First-principles data

Calculations on BaRhSb2 [Cmcm] with r2SCAN+rVV10 yield a net magnetic moment μ of 0.0 μB per atom. With r2SCAN+rVV10, we obtain for HgBr2 [P42/mnm] a net magnetic moment μ of 0.0 μB per atom. Calculations on BiF4 [Cmce] with r2SCAN+rVV10 yield a net magnetic moment μ of 0.0 μB per atom. Calculations on LaF3 [Pmmn] with DFT (r2SCAN) yield a net magnetic moment μ of 0.0 μB per atom. Calculations on LiSi2P3 [Cc] with r2SCAN+rVV10 yield a net magnetic moment μ of 0.0 μB per atom. Calculations on Ni3In2Pb [P6/mmm] with DFT (r2SCAN) yield a net magnetic moment μ of 0.0 μB per atom. With DFT (r2SCAN), we obtain for ScSn2TaO6 [R3m] a net magnetic moment μ of 0.0 μB per atom. With DFT (PBE), we obtain for Tc2AlSi2 [I4/mmm] a net magnetic moment μ of 0.0 μB per atom.